Simulation summary

Crystal & Symmetry & System & Method & Remark & Result \\
\hline
AgNi2AlO4 & I-42m & - & r²SCAN & doubtful: the run may have ended in a false, metastable or unconverged electronic or spin state & lowest optical phonon at the zone centre (negative if imaginary) -1359 cm⁻¹ \\
Ta$_{3}$Hg & Pm$\bar{3}$n, no. 223 & - & r²SCAN & - & volume 18.4 Å³ per atom \\
Li5AgCu4 & Cmmm & -2.25% uniaxial strain along [100] & HSE & - & lowest optical phonon at the zone centre (negative if imaginary) 51.58 cm⁻¹ \\
Au3Cu & Pm-3m & +2.4% shear strain between [110] and [001] & WC & doubtful: the k-mesh, or the interpolation on it, may be too coarse & density of states within about 0.2 eV of the Fermi level 0.313 states/eV per atom; mean Fermi velocity 8.506 10⁵ m/s \\